First-principles data

MoTi3C3 (Cmcm), Ge in dilute solid solution
functional: DFT-PBEsol
E_sol(Ge_C): 2.80 eV
C-site substitutional solution enthalpy of Ge at solute saturation: 3.77 eV
relaxation volume of Ge on the C site: 11.4 Å^3

NbCu6O8 (I422)
functional: DFT-r2SCAN
site magnetic moment (max.): 0.45 μ_B
volume magnetization μ0M: 0.00 T
absolute DOS spin polarization at EF: 0.00 %
magnetic energy difference ΔE = E_other − EFM (lowest-energy other order): -40 meV per magnetic atom

CaLaMgTaO6 (Pc)
functional: DFT-HSE06
magnetic moment: 0.00 μB/atom

In6Ba4O13 (Iba2)
functional: DFT-r2SCAN
shear elastic modulus: 50 GPa
elastic modulus (E): 132 GPa

Co13Fe4Sm2 (001) (C2/m), slab: large
functional: DFT-r2SCAN
H2O adsorption energy using the regularized-restored SCAN (r²SCAN) functional: -0.99 eV
NH3 adsorption energy using the regularized-restored SCAN (r²SCAN) functional: -1.07 eV
r²SCAN relative adsorption energy ΔΔE_ads(H2O − NH3): 0.079 eV

Sn4PtRh2 (10-14) (R-3m)
functional: DFT-r2SCAN
E_vac − EF: 4.43 eV

Mg36O (P3m1), spin polarization neglected
functional: DFT-r2SCAN
theoretical E_gap: 0.00 eV

GaFe2LaCa2O8 (Pmc21)
functional: DFT-HSE06
theoretical smallest valence-to-conduction band separation at the same k-point: 3.61 eV
mass density: 5.12 g/cm^3
E_hull (compound itself excluded from the hull): 0 meV per atom

Ni6Sc3Ge2 (110) (Im-3m)
functional: RPBE
Ead of H using RPBE: -1.07 eV

Cu2DySi2 (I4/mmm)
functional: DFT-r2SCAN
E_f: -0.64 eV per atom

CuYCaAs2 (P63mc)
functional: DFT-r2SCAN
mean atomic volume: 21.9 Å³/atom

Ca3BN3 (P4/mmm)
functional: the study of doping limits (r2SCAN, against HSE06's band edges)
n-type dopability limit below the conduction-band minimum (CBM): -0.76 eV
p-type Fermi-level pinning energy above the valence-band maximum: -0.01 eV
doping limit (lesser of n-type and p-type): -0.76 eV

NiSc3Ge2 (101) (Pnma)
functional: RPBE
Ead of H using RPBE: -0.86 eV

SeF6 (selenium hexafluoride) (R-3), (10-11) surface plane
functional: r2SCAN+rVV10
surface energy: 0.10 J/m2

SnCoZr (11-21) (P-62m)
functional: RPBE
Ead of H using RPBE: -0.92 eV
RPBE Ead(OH): -1.39 eV
H adsorption energy minus OH adsorption energy (RPBE): 0.47 eV

V2CaBaO7 (Pnma)
functional: r2SCAN+U
magnetic moment: 0.00 μB/atom